Calculations on inverse spinel NiGa₂O₄ (space group Imma) with r²SCAN+U yield an E_form of -1.95 eV atom⁻¹.

With DFT-r2SCAN, we obtain for CoNiBe2 (space group P4/mmm) an E_form of -0.35 eV atom⁻¹.

With r²SCAN+rVV10, we obtain for PbHfCl₆ (space group R3̄) an E_form of -1.89 eV atom⁻¹.

With r²SCAN+rVV10, we obtain for Rb₂ZrAs₂ (space group P4₂/mcm) an E_form of -0.77 eV atom⁻¹.